First-principles data

palladium diselenide (PdSe$_2$) (Pa-3, cubic), Zn$_\text{Pd}$ defect, 1 in 8
functional: HISS
near-Fermi-level density of states (DOS, window half-width ≈ 0.4 eV): 0.380 states/eV per atom

Co$_4$Pd(10-11) surface (R-3m, rhombohedral), 6.6 Å film
functional: optPBE-vdW
magnetization M: 1.46 μB per atom

langasite-type Ba$_3$Ga$_3$Si$_2$NbO$_{14}$, Al$_\text{Si}$ defect, 1 in 4
functional: PET-OMat-S+D3(BJ) (machine-learned potential)
ΔE$_{sub}$: 1.91 eV

Y$_2$RhZn$_6$ (P-3m1, trigonal)
functional: HSE12s
near-Fermi-level density of states (DOS, window half-width ≈ 0.2 eV): 0.525 states/eV per atom

aluminium orthovanadate (AlVO$_4$) (Cmcm, orthorhombic)
functional: PBEsol+DMFT
highest long-lived on-site d-electron moment in the paramagnetic (PM) phase: 0.000 μ_B
largest instantaneous d-shell magnetic moment: 1.475 μ_B

Y$_5$Ru$_4$Ni(101) surface (P4/mmm, tetragonal), 13.2 Å film
functional: DFT (r2SCAN)
specific surface energy: 1.91 J/m²

Ga$_3$Al$_5$N$_7$P (P3m1, trigonal), Al$_\text{Ga}^{0}$ defect (site 1 of 3), 48-atom cell, from the pure elements
functional: PET-MAD-S 1.6 (machine-learned potential)
E$_{form}$: -1.94 eV

η-Ta$_2$N$_3$
functional: DFT-LDA
remark: doubtful: it includes the strain energy of another functional's geometry
ΔE$_f$: -1.47 eV per atom

ordered In$_{0.5}$Al$_{0.5}$P$_{0.5}$As$_{0.5}$(010) surface (Cm, monoclinic), 10.2 Å film
functional: TM
CBM depth below vacuum: 4.29 eV

MnRhCoGa(110) surface (F-43m, cubic), 6.2 Å film
functional: PBEsol+DMFT
highest long-lived on-site d-electron moment in the paramagnetic (PM) phase: 3.834 μ_B
largest instantaneous d-shell magnetic moment: 3.945 μ_B

Hf$_3$Si$_2$ (P4/mbm, tetragonal)
functional: DFT (r2SCAN)
unit cell dimension a: 6.999 angstrom
length of lattice vector c: 3.661 angstrom
density: 10.96 g cm⁻³
mean nearest-neighbor separation: 2.621 angstrom
separation of the closest pair of atoms: 2.448 angstrom
experiment: a = 7, c = 3.671 Å (U3Si2 type), density = 10.92 g/cm³ (U3Si2 type)

Ba$_2$ZnSn(010) surface (P2$_1$/m, monoclinic), 14.4 Å film
functional: HISS
calculated direct band gap: 0.180 eV

Ti$_3$Mo$_2$Si$_3$ (Amm2, orthorhombic)
functional: DFT-LDA
near-Fermi-level density of states (DOS, window half-width ≈ 0.4 eV): 0.765 states/eV per atom

Hf2TaS5Te (Cm), sheet, 1 layer
functional: r²SCAN+D3(BJ)+SOC
near-Fermi-level density of states (DOS, window half-width ≈ 0.2 eV): 0.345 states/eV per atom

YAlSi(10-10) surface (P-62m, hexagonal), 6.0 Å film
functional: rMS-RPBEl
workfunction: 2.82 eV

RuPtNi$_2$Al$_2$(110) surface (P4mm, tetragonal), 9.9 Å film
functional: hybrid DFT (HSE06)
workfunction: 4.92 eV

TiMoReS$_6$, Mo$_\text{S}^{0}$ defect (next to 1 Re and 2 Ti) in a sheet, 27-atom cell
functional: r²SCAN+SOC
near-Fermi-level density of states (DOS, window half-width ≈ 0.4 eV): 0.134 states/eV per atom

TiV$_2$NbO$_8$ (Cmm2, orthorhombic)
functional: HSEsol
max. atomic spin moment m$_s$: 1.480 μ_B

Sr$_2$IrAuC (P4/mmm, tetragonal), P$_\text{C}$ defect, 1 in 6
functional: DFT (r2SCAN)
near-Fermi-level density of states (DOS, window half-width ≈ 0.4 eV): 0.336 states/eV per atom

TiNbSb(001) surface (P4/nmm, tetragonal), 17.6 Å film
functional: DFT-LDA
calculated band-gap energy: 0.00 eV

Ir2MnTe6, (010) film, about 8 Å thick (on the ordered crystal's own axes), with Rh for the outermost Ir
functional: hybrid DFT (HSE06)
remark: doubtful
workfunction: 4.87 eV

ScTi$_3$(001) surface (Pmmn, orthorhombic), 5.2 Å film
functional: DFT (r2SCAN)
near-Fermi-level density of states (DOS, window half-width ≈ 0.2 eV): 1.899 states/eV per atom

TaVMo, (100) film, about 8 Å thick (on the ordered crystal's own axes), with Nb for the outermost V
functional: DFT (r2SCAN)
workfunction: 3.99 eV

Hf$_3$Fe$_2$Cu (P4/mmm, tetragonal)
functional: hybrid DFT (HSE06)
near-Fermi-level density of states (DOS, window half-width ≈ 0.2 eV): 0.378 states/eV per atom